Q: What does TASK on r2SCAN+rVV10 geometries give for Zr-doped 2H-WSe₂ (P63/mmc) with 4.17% of W sites substituted (6.7×10²⁰ cm⁻³) (neutral dopants periodically arranged in the layered bulk, cell fixed to the undoped r2SCAN+rVV10 one, spin-orbit interaction omitted) (remark: not checked against measurements; its carriers are neither clearly free nor bound)?
A: The EC(doped) − EC(undoped) with the host cores aligned is 0.041 eV, the spectral weight retained by the conduction band edge is 95 % and the Zr-projected weight of the conduction-band edge is 0.4 %.

Task: estimate the r²SCAN result for InAlP2 (P-4m2) with Ge on 3.12% of the P sites (6.8×10²⁰ cm⁻³) (ordered alloy, periodic array of neutral dopants, at the undoped r2SCAN lattice, no spin-orbit coupling) (remark: not checked against measurements).
Answer: EC(doped) − EC(undoped) with the host cores aligned 0.022 eV, spectral weight retained by the conduction band edge 99 %, Ge-projected weight of the conduction-band edge 0.9 % and conduction-band-edge spin splitting ΔEc (minority − majority) 0.011 eV

Task: estimate the LAK on r2SCAN geometries result for crystalline silicon (Fd-3m) with 7.7×10²⁰ cm⁻³ of magnesium impurities occupying 1.56% of the lattice sites (periodic dopants in the neutral charge state, lattice vectors of the r2SCAN-relaxed undoped host, spin-orbit effects omitted) (remark: not checked against measurements; its carriers are neither clearly free nor bound).
Answer: EC(doped) − EC(undoped) with the host cores aligned 0.067 eV, spectral weight retained by the conduction band edge 96 %, Mg-projected weight of the conduction-band edge 0.5 % and conduction-band-edge spin splitting ΔEc (minority − majority) 0.021 eV

Task: estimate the TASK on r2SCAN+rVV10 geometries result for 2H-WSe2 (P63/mmc) with Ti on 12.5% of the W sites (2.0×10²¹ cm⁻³) (bulk layered crystal, periodic array of neutral dopants, at the undoped r2SCAN+rVV10 lattice, no spin-orbit coupling) (remark: not checked against measurements; its carriers are neither clearly free nor bound).
Answer: EC(doped) − EC(undoped) with the host cores aligned 0.126 eV, spectral weight retained by the conduction band edge 93 % and Ti-projected weight of the conduction-band edge 5.1 %

Q: What does HSE06 on r2SCAN+rVV10 geometries give for Hf-doped 2H-MoSe₂ (P63/mmc) with 4.17% of Mo sites substituted (6.7×10²⁰ cm⁻³) (neutral dopants periodically arranged in the layered bulk, cell fixed to the undoped r2SCAN+rVV10 one, spin-orbit interaction omitted) (remark: not checked against measurements; its carriers are neither clearly free nor bound)?
A: The EC(doped) − EC(undoped) with the host cores aligned is 0.047 eV, the spectral weight retained by the conduction band edge is 96 % and the Hf-projected weight of the conduction-band edge is 0.3 %.

Q: What does HSE06 on r2SCAN geometries give for Cd-substituted 3C-SiC (F-43m) at a doping level of 3.0×10²¹ atoms/cm³ (6.25% of Si lattice positions) (periodic dopants in the neutral charge state, lattice vectors of the r2SCAN-relaxed undoped host, spin-orbit effects omitted) (remark: not checked against measurements; its carriers are neither clearly free nor bound)?
A: The EC(doped) − EC(undoped) with the host cores aligned is 0.355 eV, the spectral weight retained by the conduction band edge is 86 % and the Cd-projected weight of the conduction-band edge is 7.1 %.